DFT results

| Compound | Space group | Case | Method | Remark | E_vac − E_VBM [eV] |
|---|---|---|---|---|---|
| rubidium lithium lead chloride RbLiPbCl6 | P312 | (11-20)-oriented surface, thickness t = 13.2 Å | HSE06 hybrid DFT | - | 7.42 |
| (100)-oriented K2NaTiOF5 surface | I4mm | thickness t = 11.7 Å | DFT (PBEsol) | - | 6.83 |
| CoSb2F12 | P-1 | two-dimensional structure, 2-layer | rVV10 | - | 8.20 |
| gallium aluminum sulfide GaAlS3 | - | neutral S vacancy (next to 2 Al and 1 Ga) in a sheet, calculated in a cell of 20 atoms | DFT (PBEsol) | doubtful | 6.01 |
| potassium chromium hydride K3CrH6 | Fm-3m | (110)-oriented surface, thickness t = 8.9 Å | BLYP | - | 3.15 |
| YAgS2 | P3m1 | (11-20) surface, 8.0 Å film | DFT (PBEsol) | - | 5.20 |
| Cd3Se2Te | Imm2 | (010) surface, 13.2 Å film | HSE06 hybrid DFT | - | 5.86 |
| indium gallium aluminum antimonide InGaAl3Sb5 | Imm2 | (010)-oriented surface, thickness t = 6.6 Å | HSEsol | - | 5.12 |
| CdSnBi2 | I-42d | (110) surface, 7.1 Å film | HSE06 hybrid DFT | - | 4.53 |
| MgCdHg2Te4 | R3m | (11-20) surface, 9.2 Å film | HSE12 | - | 5.80 |
| lanthanum lutetium scandium oxide La2LuScO6 | P3m1 | (11-20)-oriented surface, thickness t = 7.4 Å | SOGGA | - | 4.10 |
| (100)-oriented Hg3SSe2 surface | Cmc2_1 | thickness t = 19.2 Å | LAK | - | 5.59 |